First-principles data

r2SCAN+rVV10 run on CdGe8Se2 (P-3m1) finished: density = 5.47 g/cm³, energy above competing phases = 20 meV/atom, cohesive energy = 3.72 eV/atom
r²SCAN run on orthorhombic Ba3Be4Si4B4O21 (No. 31) finished: volume = 11 Å³/atom
r²SCAN run on cubic Cs2WO3(TeO3) (No. 198), (110) facet finished: surface energy = 0.2 J/m2
r2SCAN+U run on Ca2W3O8 (Cm) finished: shear modulus = 61 GPa, Young's modulus = 161 GPa
r²SCAN run on monoclinic AsSe2 (No. 12) finished: density = 5.14 g/cm³, energy above competing phases = 71 meV/atom, cohesive energy = 2.69 eV/atom
r2SCAN+U run on tetragonal Lu2Mo2O7 (No. 88) finished: bulk modulus = 202 GPa
HSE run on GeSiTe2 (R3m) finished: calculated band gap = 0.4 eV
r2SCAN+U run on monoclinic NaNi2O4 (No. 10) finished: density = 4.46 g/cm³, energy above competing phases = 17 meV/atom